Calculated properties

zinc-blende Sn$_{0.5}$Ge$_{0.5}$
functional: DFT (PBEsol)
B$_0$: 53 GPa

Ba1 Hf1 O6 Sn1 Sr1 (I-4)
functional: HSE06@PBE
calculated band-gap energy: 5.89 eV

Au2O3 (Fdd2), (010) surface, 9.6 Å film
functional: DFT (r2SCAN)
average nearest-neighbour interatomic distance: 1.976 Å
slab thickness d between the centres of the outermost atoms: 8.442 Å
shortest nearest-neighbor distance: 1.948 Å

InTe (indium monotelluride) (P6$_3$/mmc), 2D sheet, 2L
functional: HSE06@PBE
ionization potential (IP): 5.31 eV

Al3 As1 Sb2 (P-4m2), neutral Sb vacancy defect (site 3 of 3), 24 atoms per supercell, pure elements as reference
functional: MACE-MPA-0 (machine-learned potential)
formation energy E$_f$: 2.98 eV

InGa3Se3S (P3m1), Ge substituting for Ga (next to 1 In and 3 Se), 1 in 12
functional: DFT (LDA)
remark: doubtful
total magnetic moment per cell: 0.004 Bohr magnetons
highest spin magnetic moment among all atomic sites: 0.001 Bohr magnetons

Mg6 S2 Se3 Te1 (P3m1), substitutional Br on the Se site (site 1 of 3), on 1 of 12 sublattice sites
functional: DFT (r2SCAN)
remark: doubtful
total magnetic moment per cell: 0.081 Bohr magnetons
highest spin magnetic moment among all atomic sites: 0.002 Bohr magnetons

LiSbO2 (P4mm), sheet, 1 layer
functional: rVV10
orientationally averaged effective hole mass (harmonic average): 0.725 m_0

Al2 As6 B3 In1 (Cm)
functional: WC
electron effective mass m*: 0.11 m_0

Al1 As2 In2 Sb1 (P3m1), (11-20)-oriented surface, 6.5 Å thin film
functional: hybrid DFT (HSE06)
calculated band-gap energy: 0.82 eV

As1 Si1 Ta1 (P4/nmm), (100)-oriented surface, 8.7 Å thin film
functional: DFT (PBEsol)
density of states within about 0.2 eV of the Fermi energy: 0.491 states/eV per atom

In2SeS (R3m), sheet, 2 layers
functional: PBE+D3
orientationally averaged effective hole mass (harmonic average): 2.708 m_0

Ca1 Cd1 Ge1 P2 (P6$_3$mc)
functional: B3LYP
calculated largest gap near E$_F$: 1.014 eV
calculated E$_{LUMO}$ − E$_{HOMO}$: 1.014 eV

WSe2, sheet
functional: DFT (PBE)
ionization potential (IP): 5.03 eV

Ge1 Ni1 Si1 (F-43m), (110)-oriented surface, 9.9 Å thin film
functional: AM05
density of states within about 0.2 eV of the Fermi energy: 0.348 states/eV per atom

C2 Si1 Ta1 (P3m1), substitutional N on the C site (next to 3 Si and 1 Ta), ε$_{biaxial}$ = +4.5%, strain plane (0001) in the ordered-cell basis, N doping level 25%
functional: WC
density of states within about 0.4 eV of the Fermi energy: 0.439 states/eV per atom